Computed values

When a free-standing θ-Al₂O₃(100) slab (C2/m) with 6 cation layers (2 NH₃ adsorbed per side per 33 Å², (2×1) surface unit cell, indices of the 11.8 × 2.9 × 5.6 Å bulk cell) is calculated with r2SCAN+rVV10 (remark: not checked against measurements), the surface energy (mean of both faces, relative to the crystal and free NH3 at 0 K) is 0.26 J/m2, the total energy minus the energies of α-phase bulk (corundum, R-3c) and isolated NH₃ at 0 K is 121.0 meV per cation, the energy of the crystal that it was cut from relative to the bulk α (corundum, R-3c) phase is 76.9 meV per cation and the total-energy change on adsorption per NH₃ added to the pristine slab (negative if stabilizing) is -0.751 eV.
We ran DFT-PBEsol on the (5 5 -1) surface plane of cubic RuAl (Pm-3m, cubic) (vicinal of (110), no reconstruction, lowest-energy step termination at mid-range μ in PBEsol, lowest CN = 7 (Al), Al step excess of +0.5 atoms per period over bulk and terrace contributions) (remark: not checked against measurements) and found that its surface energy (chemical potentials midway between the pure elements' limits) is 2.54 J/m2.
We ran LDA on r2SCAN+rVV10 geometries on a free-standing (110) slab of monoclinic (P21/c) ZrO₂ with 8 cation layers (p(2×1) cell, clean slab) (remark: not checked against measurements) and found that its surface energy (mean of both faces) is 1.56 J/m2, its ΔE vs. bulk monoclinic (P21/c) is 469.9 meV per cation and its abs. face-to-face vacuum-level offset is 0.00 eV.
We ran LDA on r2SCAN+rVV10 geometries on a suspended 3-cation-layer-thick TiO₂ membrane cut parallel to the (101) plane of anatase (I41/amd) (pristine surface) (remark: not checked against measurements) and found that its surface energy (mean of both faces) is 0.76 J/m2 and its abs. face-to-face vacuum-level offset is 0.00 eV.
When a free-standing (100) film of 8 cation layers cut from rock salt (Fm-3m) MgO (2×2 cell, with 1 × (O replaced by 2 Cl) on each face per 35 Å² cell) is calculated with PBEsol on r2SCAN+rVV10 geometries (remark: not checked against measurements), the surface energy (mean of both faces, relative to the crystal and free HCl and H2O at 0 K) is 0.87 J/m2, the energy relative to the bulk rock salt (Fm-3m) phase and free HCl and H2O at 0 K is 119.2 meV per cation, the substitution energy per O replaced with 2 Cl, relative to the clean slab, with HCl as reactant and H₂O as by-product (negative if exothermic) is -0.282 eV and the abs. face-to-face vacuum-level offset is 0.00 eV.
When the (2 -1 1) surface plane of cubic NiAl (Pm-3m, cubic) (unreconstructed, vicinal to Al-ended (100), lowest-energy edge termination in PBEsol at midway chemical potentials, whose least coordinated atom is Al with 6 neighbours, stoichiometric) is calculated with LDA on rescaled PBEsol geometries (remark: not checked against measurements), the surface energy (chemical potentials midway between the pure elements' limits) is 2.21 J/m2.
We ran one-shot HSE06 on r2SCAN+rVV10 orbitals and geometries on a free-standing (100) film of 6 cation layers cut from antipolar orthorhombic (Pbca) Hf0.5Zr0.5O2 (indexed on a 10.0 × 5.2 × 5.1 Å cell, Hf and Zr in alternate planes, at -1.5% biaxial strain, bare) (remark: not checked against measurements) and found that its surface energy (mean of both faces, relative to the equally strained crystal) is 1.92 J/m2, its energy relative to the unstrained bulk monoclinic (P21/c) phase is 588.7 meV per cation and its excess energy of the equally strained parent bulk over the zero-strain bulk monoclinic polymorph (P21/c) is 74.0 meV per cation.
When the (132) surface of Ir (Fm-3m) (unreconstructed, vicinal to (111)) is calculated with RPBE on rescaled PBEsol geometries (remark: not checked against measurements), the surface energy is 2.60 J/m2.
We ran rev-vdW-DF2 on the (101) surface of orthorhombic IrSi (Pnma, orthorhombic) (outer planes as cut: Si/Si/Si/Si at depths of 0.0/0.5/1.5/2.1 Å, axes: 5.6 × 3.3 × 6.3 Å) (remark: not checked against measurements; the surface reconstructs far from this termination) and found that its surface energy (at mid-range chemical potentials) is 3.00 J/m2, its surface energy (Si-poor limit) is 3.44 J/m2 and its surface energy (Si-rich limit) is 2.56 J/m2.
We ran one-shot HSE06 on r2SCAN+rVV10 orbitals and geometries on a free-standing (111) film of 3 cation layers cut from monoclinic (P21/c) HfO2 (with 4 H2O taken up on each face per 49 Å² cell) (remark: the same calculation in r2SCAN+rVV10 missed its lab check) and found that its surface energy (mean of both faces, relative to the crystal and free H2O at 0 K) is -0.07 J/m2 and its total-energy change on adsorption per H₂O added to the pristine slab (negative if stabilizing) is -1.065 eV.
When the (001) surface of HfSi (Pnma) (outer planes as cut: Si/Hf/Hf/Si at depths of 0.0/0.1/1.4/1.5 Å, axes: 6.9 × 3.8 × 5.2 Å) is calculated with r2SCAN+rVV10//rev-vdW-DF2 (remark: not checked against measurements), the surface energy is 2.71 J/m2.
When the (011) surface of orthorhombic TiSi (Pnma, orthorhombic) (outer planes as cut: Ti2/Si2/Si2/Ti2 at depths of 0.0/0.8/1.4/2.2 Å, axes: 6.5 × 3.6 × 5.0 Å) is calculated with RPBE//rev-vdW-DF2 (remark: not checked against measurements), the surface energy is 1.91 J/m2.
When the (111) surface of orthorhombic Rh₂Si (Pnma, orthorhombic) (outer planes as cut: Rh/Rh/Rh/Rh at depths of 0.0/0.2/0.4/0.5 Å, axes: 5.5 × 3.9 × 7.4 Å) is calculated with rev-vdW-DF2 (remark: not checked against measurements), the surface energy (at mid-range chemical potentials) is 2.84 J/m2, the surface energy (Si-poor limit) is 2.63 J/m2 and the surface energy (Si-rich limit) is 3.05 J/m2.
When the (103) surface of tetragonal ZrAl₃ (I4/mmm, tetragonal) (outer planes as cut: Al/Al/Zr/Al at depths of 0.0/0.4/0.8/1.2 Å, axes: 4.0 × 4.0 × 17.3 Å) is calculated with r2SCAN+rVV10//rev-vdW-DF2 (remark: not checked against measurements), the surface energy (at mid-range chemical potentials) is 2.36 J/m2.
When the (110) surface of orthorhombic Ni₂Si (Pnma, orthorhombic) (outer planes as cut: Si/Si/Ni/Ni at depths of 0.0/0.2/0.4/0.7 Å, axes: 5.0 × 3.7 × 7.0 Å) is calculated with RPBE//rev-vdW-DF2 (remark: not checked against measurements), the surface energy (at mid-range chemical potentials) is 1.78 J/m2.
When the (1 1 -2 11) surface of Ru (P63/mmc) (unreconstructed, vicinal to (0001)) is calculated with r2SCAN+rVV10 on rescaled PBEsol geometries (remark: not checked against measurements), the surface energy is 3.60 J/m2.
When the (11-21) surface of trigonal Ni₂Al₃ (P-3m1, trigonal) (outer planes as cut: Ni/Al/Ni/Al at depths of 0.0/0.3/0.5/0.9 Å, axes: 4.0 × 4.0 × 4.9 Å) is calculated with r2SCAN+rVV10//rev-vdW-DF2 (remark: not checked against measurements), the surface energy (at mid-range chemical potentials) is 2.86 J/m2.
When c-CeO₂(110) (fluorite, Fm-3m, free-standing slab, 8 cation layers) (O → 2 F substitution, 2 per 42 Å² on each side) is calculated with PBEsol on r2SCAN+rVV10 geometries (remark: not checked against measurements), the surface energy (mean of both faces, relative to the crystal and free HF and H2O at 0 K) is -0.25 J/m2, the energy relative to the bulk cubic (fluorite, Fm-3m) phase and free HF and H2O at 0 K is -80.1 meV per cation, the substitution energy per O replaced with 2 F, relative to the clean slab, with HF as reactant and H₂O as by-product (negative if exothermic) is -1.821 eV and the abs. face-to-face vacuum-level offset is 0.00 eV.
When the (113) surface of TiSi2 (Fddd) (outer planes as cut: Si/Si/Ti/Ti at depths of 0.0/0.6/0.8/1.4 Å, axes: 4.8 × 8.3 × 8.5 Å) is calculated with optB88-vdW//rev-vdW-DF2 (remark: not checked against measurements; in this method the crystal is unstable against its neighbouring phases), the surface energy is 2.05 J/m2.
We ran RPBE on rescaled PBEsol geometries on the (221) surface of CoSi₂ (structure: fluorite (C1), reconstruction: none, vicinal to: (111), terrace termination: full Si-Co-Si layer, edge termination: second lowest in PBEsol energy at mid-range μ, least coordinated atom: Si (CN 4), Si surplus over bulk and terraces: 1 per period) (remark: not checked against measurements) and found that its surface energy (chemical potentials midway between the pure elements' limits) is 1.68 J/m2.
When a (11-20)-cut slab of B4 (wurtzite, P63mc) AlN with 16 cationic layers and vacuum on both sides (pristine surface) is calculated with one-shot HSE06 on r2SCAN+rVV10 orbitals and geometries (remark: not checked against measurements), the surface energy (mean of both faces) is 2.45 J/m2 and the energy difference ΔE relative to the bulk P63mc wurtzite polymorph is 255.3 meV per cation.
We ran one-shot HSE06 on r2SCAN+rVV10 orbitals and geometries on a free-standing (11-20) film of 7 cation layers cut from α (corundum, R-3c) Ga2O3 (indexed on a 5.0 × 5.0 × 13.4 Å cell, bare) (remark: not checked against measurements) and found that its surface energy (mean of both faces) is 1.42 J/m2, its energy relative to the bulk β (C2/m) phase is 318.2 meV per cation and its energy of the crystal that it was cut from relative to the bulk β (C2/m) phase is 72.4 meV per cation.